First-principles data

Task: estimate the SevenNet-l3i5 (machine-learned potential) result for CsScSeTe in Pmm2.
Answer: enthalpy of formation -1.3 eV per atom

Q: What does LAK give for Pb2OF5 in C2/m (remark: doubtful: it includes the strain energy of another functional's geometry)?
A: The enthalpy of formation is -2.1 eV per atom.

Task: estimate the PET-OMat-S (machine-learned potential) result for CdMnTe2 in P4/mmm (remark: not the ground state).
Answer: enthalpy of formation -0.1 eV per atom

Q: What does PET-OMAD-S (machine-learned potential) give for tetragonal TlInSe2 in I4/mcm?
A: The enthalpy of formation is -0.5 eV per atom.

Task: estimate the LDA result for Zr2VRu3Si3 in Amm2 (remark: doubtful: it includes the strain energy of another functional's geometry).
Answer: enthalpy of formation -0.8 eV per atom

Task: estimate the MACE-MPA-0+D3(BJ) (machine-learned potential) result for a two-dimensional structure of WMoS4.
Answer: enthalpy of formation -0.9 eV per atom

Task: estimate the LDA result for WMoS3Se in P3m1.
Answer: enthalpy of formation -1.0 eV per atom

Task: estimate the r²SCAN result for La2TaNbO8 in C2.
Answer: enthalpy of formation -3.5 eV per atom